Calculated properties

Formula  Space group  Case  Theory  Remark  Result
B1 MgO  -  Cr_Mg, spin magnetic moments of 2 and 3 μB in charge states +2 and +1, respectively  DFT (r2SCAN)  such energies were too low in their lab check  vertical emission energy if radiative (electron capture at charge +2) 4.40 eV; vertical photoionization energy (hole release from charge +2) 1.29 eV
amorphous In-Ga-Zn oxide (In:Ga:Zn = 3:2:1)  -  O atom (bonded to 2 In and 1 Ga; 3.01 Å from the defect) at an O vacancy (charge 0; the missing O was bonded to 1 In and 2 Ga; nearest metals Ga at 1.5 Å, Ga at 1.7 Å, In at 2.7 Å, Ga at 3.3 Å and Zn at 3.6 Å)  LAK on r2SCAN geometries  such values missed their lab check; a learned potential made the glass  quadrupole coupling C_Q of ¹⁷O 4.23 MHz
polar orthorhombic ZrO2 (space group Pca2_1) with 12.5% of the cations replaced by Y and 6.25% by W  -  0 GPa, one Zr26Y4W2O64 quasirandom supercell, lowest of the unconstrained ferroelectric switching paths found, 32 formula units  HSE06 on r2SCAN+rVV10 geometries  -  theoretical band gap (at the transition state) 4.01 eV
InP:Hg (F-43m, [Hg] = 1.2×10²¹ cm⁻³, 6.25% of the In sublattice)  -  periodically repeated neutral impurity, at the pure host's r2SCAN+rVV10 lattice constants, SOC not included  LAK on r2SCAN geometries  the same calculation in HSE06 missed its lab check  rise of the absorption edge 0.270 eV; optical effective mass of the holes 0.572 m_e; unscreened plasma energy 1.72 eV
4H-SiC  -  P_i, at the chemical-potential limit giving the lowest formation energy, Δμ(P) = 0 eV (elemental reference)  r2SCAN with HSE06 band edges  a lower state may be missing; the guest may have taken a host atom's site; an unsure finite-size correction; not checked against measurements  formation energy with Fermi level at valence band top (charge +5) 3.82 eV
amorphous Si2N2O with 1.7 NH2, 3.4 OH and 3.4 NH per nm²  -  etch step (*N)(*O)2Si(OH) + H2O(g) → (*O)2Si(OH)2 + *NH (H2O breaking the Si-N back bond), at the Si that starts bonded to O at 1.62, O at 1.63, O at 1.63 and N at 1.71 Å, whose 1.71 Å bond breaks, 1.18 nm² cell  rev-vdW-DF2//r2SCAN+rVV10  not checked against measurements; its edge-sharing tetrahedra may be unusually reactive; one patch of a glass that a learned potential made; one site of one small amorphous model; the surface is metastable, as it has a lower form  reaction energy (from the separated reactants to the product) -0.16 eV
CH3CH2OH(ads) → CH3CH2O(ads) + H(ads) on Ru(0001) with 1.3 nm⁻² of preadsorbed 2,4-dimethylpentadienyl  -  1.59 nm² cell, dmpd: 2,4-dimethylpentadienyl  optB88-vdW//rev-vdW-DF2  the same calculation in rev-vdW-DF2 missed its lab check on clean surfaces' barriers; any barrier to entering the layer is left out  energy of the transition state relative to the gas-phase reactant -0.11 eV
gaseous Si(NMe2)(OMe)2  -  name: (dimethylamido)dimethoxosilicon  binary-encounter-Bethe (BEB) theory on Hartree-Fock orbitals with an ωB97M-V threshold  this method missed its lab check  peak total electron-impact ionization cross section 18.7 Å²
reaction AlH(Cp)* → AlH* + (Cp)* on Al/Ru-terminated RuAl(110)  -  -  rev-vdW-DF2  this method missed its lab check; an adsorbate's ring lies on the surface, and has nearly left its metal  activation barrier from the adsorbed reactant 0.48 eV
Ru at the Cu/α-Al2O3 coincidence phase boundary, (111) plane of Cu against the O-terminated (0001) plane of α-Al2O3  -  Γ = 1/0.72 atoms/nm², 13:4 interface supercell, twisted by 13.9°, Al2O3 lattice strained -4.2% and -4.2%  DFT (r2SCAN)  not checked against measurements; an idealized interface, with no sites tried inside the Al2O3; the host has moments that may be an artifact  segregation energy from a substitutional site in bulk Cu (negative if bound) (most stable site) -0.94 eV
TiSi2  Fddd  added Cl atom, having taken the site of one Si, which it pushed off, with a the shortest axis and c the longest  LAK + defect scattering theory  not checked against measurements; less reliable, as a host atom has left its site  residual resistivity in the dilute limit (averaged over directions) 21.5 μΩ cm per at.%
α-quartz SiO2(0001) with 9.7 geminal silanols per nm²  -  surface O atom (bonded to H and Si, and to In of the adsorbate; donating an H bond to O; 0.2 Å below the adsorbate-free surface's top heavy atom) beside intact adsorbed InCl3, coverage 0.70 per nm²  PBEsol ΔSCF on r2SCAN+rVV10 geometries  its lab check passed, but had no case like this  core-level O 1s binding energy (from the vacuum level of the adsorbate-free surface, calibrated to one measured line) 538.69 eV; core-level O 1s binding-energy shift (relative to the substrate's own line) 0.71 eV
amorphous In-Ga-Zn oxide (In:Ga:Zn = 1:1:2)  -  O atom (neighbours Ga at 1.84 Å (which has 4 O), Zn at 1.95 Å (4 O), In at 2.04 Å (5 O); 2.58 Å from the defect) at interstitial H (charge -1; as H on metal; nearest metals Zn at 1.7 Å, Ga at 1.7 Å, Zn at 2.6 Å, Ga at 3.2 Å and In at 3.3 Å)  HSE06 on r2SCAN geometries  such values missed their lab check; a learned potential made the glass; usually not the lowest form at this charge; includes a lasting rearrangement of the glass  quadrupole coupling C_Q of ¹⁷O 4.43 MHz; field-gradient asymmetry η 0.51
Ru interstitial in a-SiBCN with 8% H  -  mean over the most stable site of each cell  PBEsol on r2SCAN geometries  not checked against measurements; the glass is a bond-switching model; the guest binds to a flaw of the glass in some cells; charge or spin leaves the guest in some cells; this method may prefer other sites  transition level above valence band (+2/+1) 0.38 eV
bare Si(001)-2×1  -  band of the symmetric Si-Cl stretch of Cl bonded to Si (one mode per cell) at the reacting site after the step SiH2Cl2(g) → SiHCl2* + H* (at the two atoms of one dimer (bare Si and bare C)), A_cell = 2.4 nm²  r2SCAN+rVV10  the product may have lower forms  mean length of the stretching bonds 2.052 Å; Cartesian force constant between the bond's two atoms (along the bond) 13.9 eV/Å²
Si2H6 adsorbed on Si-terminated CoSi2(111) precovered with 3.4 (EtCp) per nm²  -  1.49 nm² cell  rev-vdW-DF2  this method missed its lab check on clean surfaces; the layer has a lower arrangement that the search missed  adsorption energy (negative if bound) -0.37 eV